Simulation summary

Crystal & Case & Functional & Remark & Log10 of the net rate per site in s⁻¹, ignoring competing reactions (150 °C) & Log10 of the net rate per site in s⁻¹, ignoring competing reactions (250 °C) & Log10 of the net rate per site in s⁻¹, ignoring competing reactions (350 °C) \\
\hline
bare Ru(0001) surface & reaction [C7H5O]* + HfCp(NMe2)3 → NMe2* + [C7H5O]Hf(C5H5)(NMe2)2* (HfCp(NMe2)3 = (cyclopentadienyl)tris(dimethylamido)hafnium) at a full inhibitor layer of benzaldehyde (bound by benzaldehyde → C7H5O* + ½ H2; 2.5 per nm²), lateral cell area 1.57 nm², under 10 Pa of gas & transition-state theory on rev-vdW-DF2//r²SCAN+rVV10 & not checked against measurements; a higher saddle may lie on the way; a surface atom is drawn up, over an unknown barrier; from a constrained structure, not a true saddle; the product can fall back, so it assumes a further step that takes 1 s; with estimated vibrations & -34.3 & -31.7 & -29.8 \\